TiNbSi4 [C2/m] by r2SCAN+D3(BJ) → atomic volume 14 Å³ per atom